DFT results

According to HSE06-D3(BJ)//r2SCAN+rVV10, the reaction SnH4(g) + H* → SnH3* + H2(g) (exchange with a surface group; the two bonds swap partners) at a surface Ge atom on hydrogen-terminated Ge(111) surface (in-plane supercell area 1.25 nm²) (remark: not checked against measurements) has a transition-state energy relative to the adsorbed state of 1.70 eV, a ΔE<sub>TS</sub> with reactants at infinite separation as reference of 1.43 eV and an overall kinetic barrier for reaction and desorption (largest cumulative climb between any state and a later one) of 1.70 eV.
According to ωB97M-V//r2SCAN+rVV10 with a CCSD(T) cluster correction, the reaction H* + H* → H2(g) (recombinative desorption; both atoms leave one Si atom) with both atoms from the first of two neighbouring top atoms that aren't dimerised (SiH-H and SiH-H) on (2×1) phase of H-covered Si(001) (in-plane supercell area 2.36 nm²) (remark: r2SCAN+rVV10 missed its lab check on barriers) has an activation energy E<sub>a</sub> of 2.12 eV and a reverse barrier height with respect to the products in their adsorbed state of 0.00 eV.
At the r2SCAN+rVV10 level, the reaction SiH4(g) → SiH3* + H* (dissociative adsorption; SiH3 goes to the As atom and H to the Ga atom) at a threefold atom at the trench's edge and the dimer atom that it bears (bare Ga and bare As) on GaAs(001)-β2(2×4), clean (in-plane supercell area 2.55 nm²) (remark: this method missed its lab check on barriers) shows a transition-state energy relative to the adsorbed state of 1.04 eV, a ΔE<sub>TS</sub> with reactants at infinite separation as reference of 0.69 eV, a reverse barrier height E<sub>b</sub>,rev of 1.40 eV and a max(E<sub>j</sub> − E<sub>i</sub>) over all states i and later states j of the reaction path of 1.04 eV.
At the r2SCAN+rVV10 level, the reaction N-H* + MoO2Br2 → N-MoO2Br* + HBr on AlN(0001) surface terminated by NH<sub>2</sub> on three quarters of the top Al and by NH<sub>3</sub> on the remaining quarter (in-plane cell area 1.00 nm²) (remark: this method missed its lab check on barriers; includes a surface proton's move; the polar slab has an unscreened field) shows a ΔE‡ (from the adsorbed state) of 0.57 eV.
According to HSE06-D3(BJ)//r2SCAN+rVV10, the reaction O-H* + Mo(MeCp)(CO)2(NO) → O-Mo(CO)2(NO)* + MeCpH (Mo(MeCp)(CO)2(NO) = dicarbonyl(methylcyclopentadienyl)(nitrosyl)molybdenum) on amorphous TiO<sub>2</sub> with 4.1 OH/nm² (in-plane cell area 1.46 nm²) (remark: r2SCAN+rVV10 missed its lab check on barriers; one patch of a glass that a learned potential made) has a ΔE‡ (from the adsorbed state) of 1.19 eV and a ΔE‡ relative to the separated reactants of -0.01 eV.
According to ωB97M-V//r2SCAN+rVV10, the reaction 2 P (top layer) → P2(g) + a dimer vacancy (desorption of a group V dimer) at the two atoms of one dimer (bare P and bare P) on GaAs(001)-β2(2×4), clean (first-layer dimer, supercell area 2.55 nm²) (remark: not checked against measurements; a lower path may exist; no saddle was found) has an activation energy E<sub>a</sub> of 3.00 eV.
According to HSE06-D3(BJ)//r2SCAN+rVV10, the etch step (*O)2SiCl2 + HF(g) → (*O)SiCl2F + *OH (HF breaking the Si-O back bond; once the site has reacted with 1 HCl) on OH-terminated SiO<sub>2</sub>(101) (α-cristobalite, single silanols, 4.9 OH nm⁻²) (A<sub>cell</sub> = 1.63 nm²) (remark: r2SCAN+rVV10 missed its lab check on barriers) has an intrinsic activation barrier (referenced to the adsorbed reactants) of 1.72 eV, a saddle-point energy relative to the separated-reactant asymptote of 1.13 eV and a back-reaction barrier of 1.06 eV.
According to rev-vdW-DF2//r2SCAN+rVV10, the ligand transfer O* + CF4 → O-CF3* + F*, which hands F to a top Mo atom (originally bonded to 6 O) on bare α-MoO3(010) (1.29 nm² cell) (remark: not checked against measurements; the slab may be too thin) has a ΔE‡ relative to the adsorbed state of 2.96 eV, a saddle-point energy relative to the separated reactants of 2.84 eV, a transition-state energy relative to the final state, E<sub>TS</sub> − E<sub>FS</sub> of 2.37 eV and a largest cumulative energy rise between any state and a later one on the reaction pathway of 2.96 eV.
At the r2SCAN+rVV10 level, the reaction HfCp2Me2 → Hf(C5H5)2Me* + Me* (HfCp2Me2 = bis(cyclopentadienyl)dimethylhafnium) on amorphous HfO2 with 6.7 OH per nm² (1.19 nm² cell) (remark: this method missed its lab check on barriers; a lower path may exist; one patch of a glass that a learned potential made) shows a ΔE‡ (from the adsorbed state) of 1.28 eV and a ΔE‡ relative to the separated reactants of 0.07 eV.
According to r2SCAN+rVV10, the reaction C2H5* + H2 → C2H6 + H* at a full inhibitor layer of iodoethane (bound by EtI + H* → C2H5* + HI; 4.5 per nm²) on amorphous Al<sub>2</sub>O<sub>3</sub> with 7.2 OH/nm² (in-plane cell area 1.11 nm²) (remark: this method missed its lab check on layers' densities and losses; one patch of a glass that a learned potential made; the slab has a lower form) has a ΔE‡ (from the adsorbed state) of 3.59 eV, a ΔE‡ relative to the separated reactants of 3.47 eV and a reaction energy to the fully separated products, referenced to the separated reactants of -1.15 eV.
According to HSE06-D3(BJ)//r2SCAN+rVV10, the reaction HfCp(OMe)3 → Hf(C5H5)(OMe)2* + OMe* (HfCp(OMe)3 = (cyclopentadienyl)trimethoxohafnium) on wz-CoO(0001) with 5.7 bridging OH nm⁻², as a model of the native oxide on cobalt (in-plane cell area 1.40 nm²) (remark: r2SCAN+rVV10 missed its lab check on barriers; includes a rearrangement of the surface; other bonds change too; the saddle may be that of another motion) has a ΔE‡ (from the adsorbed state) of 0.39 eV.
At the RPBE//r2SCAN+rVV10 level, the ligand transfer F* + BCl3 → Cl* + BFCl2, which hands Cl to a top Zr atom (originally bonded to 6 F; already with 2 Cl in place of as many F) on (100)-oriented β-ZrF<sub>4</sub> surface (1.54 nm² slab cell) (remark: r2SCAN+rVV10 missed its lab check on barriers) shows a ΔE‡ relative to the adsorbed state of 0.90 eV, a saddle-point energy relative to the separated reactants of 1.41 eV and an E<sub>TS</sub> − E<sub>intermediate</sub> for the reverse step of -0.10 eV.
According to optB88-vdW//r2SCAN+rVV10, the reaction PhSH → S* + C6H5* + H* (in which further bonds part too; PhSH = benzenethiol) on clean molybdenum (110) surface (in-plane cell area 1.12 nm²) (remark: r2SCAN+rVV10 missed its lab check on barriers) has a ΔE‡ (from the adsorbed state) of 0.41 eV and a ΔE‡ relative to the separated reactants of -2.71 eV.
At the rev-vdW-DF2//r2SCAN+rVV10 level, the etch step CF3I(g) → CF3 (on 1 O and 1 Zr) + I (on 2 Zr) (CF3I breaking its C-I bond) on bare monoclinic ZrO2(-111) (1.33 nm² cell) (remark: not checked against measurements) shows an intrinsic activation barrier (referenced to the adsorbed reactants) of 1.76 eV, a saddle-point energy relative to the separated-reactant asymptote of 1.18 eV, a back-reaction barrier of 3.72 eV and an overall forward barrier (maximum energy rise between any two states in reaction order) of 1.76 eV.
At the HSE06-D3(BJ)//r2SCAN+rVV10 level, the reaction H2O(g) → OH* + H* (dissociative adsorption; OH goes to the Si atom and H to the C atom) at two bonded surface atoms (bare Si and bare C) on 4H-SiC(11-20) that is otherwise covered with H (in-plane supercell area 1.07 nm²) (remark: r2SCAN+rVV10 missed its lab check on barriers) shows a transition-state energy relative to the adsorbed state of 0.14 eV, a ΔE<sub>TS</sub> with reactants at infinite separation as reference of -0.93 eV and a reverse barrier height E<sub>b</sub>,rev of 3.03 eV.
At the HSE06-D3(BJ)//r2SCAN+rVV10 level, the reaction SiH3CH3(g) → SiH2CH3* + H* (dissociative adsorption) at the two atoms of one dimer (bare Si and bare Si) on clean Si(001)-2×1, with one Ga atom in the nearest like top site that isn't bonded to the site (2.36 nm² cell) (remark: r2SCAN+rVV10 missed its lab check on barriers) shows a transition-state energy relative to the adsorbed state of 0.27 eV, a ΔE<sub>TS</sub> with reactants at infinite separation as reference of -0.35 eV and a reverse barrier height E<sub>b</sub>,rev of 2.15 eV.
At the optB88-vdW//r2SCAN+rVV10 level, the reaction N-H* + Si(nPr)Cl3 → N-Si(nPr)Cl2* + HCl (Si(nPr)Cl3 = trichloro(propyl)silane) on amorphous Si<sub>3</sub>N<sub>4</sub> with 4.3 NH<sub>2</sub> and 4.3 NH per 100 Å² of surface (in-plane cell area 1.16 nm²) (remark: r2SCAN+rVV10 missed its lab check on barriers; its edge-sharing tetrahedra may be unusually reactive; one patch of a glass that a learned potential made; the slab has a lower form) shows a ΔE‡ (from the adsorbed state) of 0.54 eV and a ΔE‡ relative to the separated reactants of -0.28 eV.
According to ωB97M-V//r2SCAN+rVV10, the reaction Cl* + H* → HCl(g) (recombinative desorption; both atoms leave one Ge atom) with both atoms from the first of two neighbouring top atoms that aren't dimerised (GeH-Cl and GeH-H) on otherwise H-covered Si(001)-2×1, with its top layer of Ge (2.36 nm² cell) (remark: r2SCAN+rVV10 missed its lab check on barriers) has an activation energy E<sub>a</sub> of 2.16 eV and a reverse barrier height with respect to the products in their adsorbed state of 0.74 eV.
According to r2SCAN+rVV10, the etch step *Zn + *OH + HF(g) → *Zn-F + H2O(g) (HF turning OH into H2O, with its F going to Zn; once the site has reacted with 1 HF) on amorphous InGaZnO<sub>4</sub> with an unpassivated surface (1.16 nm² slab cell) (remark: not checked against measurements; a barrierless path may exist; one patch of a glass that a learned potential made; the saddle may be that of another motion) has an activation barrier from an intermediate of 0.26 eV and a saddle-point energy relative to the separated reactants of -0.13 eV.
At the RPBE//r2SCAN+rVV10 level, the reaction NMe3 → C3H8N* + H* (by C-H scission; NMe3 = trimethylamine) on clean tungsten (110) surface (in-plane cell area 1.13 nm²) (remark: r2SCAN+rVV10 missed its lab check on barriers) shows a ΔE‡ (from the adsorbed state) of 0.70 eV and a ΔE‡ relative to the separated reactants of 0.55 eV.
According to HSE06-D3(BJ)//r2SCAN+rVV10, the reaction C2H5* + H* → C2H6(g) (recombinative desorption) at the two atoms of one dimer (In-C2H5 and P-H) on otherwise adsorbate-free InP(001) in the 2×4 mixed-dimer structure (in-plane supercell area 2.77 nm²) (remark: r2SCAN+rVV10 missed its lab check on barriers; a higher saddle may lie on the way; the surface rearranged as it relaxed) has an activation energy E<sub>a</sub> of 1.56 eV and a reverse barrier height with respect to the products in their adsorbed state of 1.86 eV.
At the optB88-vdW//r2SCAN+rVV10 level, the reaction Mo(PhEt)2 → C16H19Mo* + H* (by C-H scission, on the surface's metal atoms; Mo(PhEt)2 = bis(ethylbenzene)molybdenum) at a full inhibitor layer of bis(dimethylamino)dimethylsilane (bound by SiMe2(NMe2)2 → SiC4H12N* + C2H6N*; 1.1 per nm²) on clean (100) surface of TiN (in-plane cell area 1.78 nm²) (remark: not checked against measurements) shows a ΔE‡ (from the adsorbed state) of 1.96 eV.
At the r2SCAN+rVV10 level, the reaction In (adatom) + Sb (top layer) → In (top layer) + Sb (adatom) (an adatom's exchange into the top layer) on clean Si(001)-2×1 whose outermost atomic layer is Sb (in-plane supercell area 2.36 nm²) (remark: not checked against measurements; its electronic state is in doubt) shows an activation energy E<sub>a</sub> of 1.14 eV and a reverse activation barrier with an intermediate as starting state of 0.51 eV.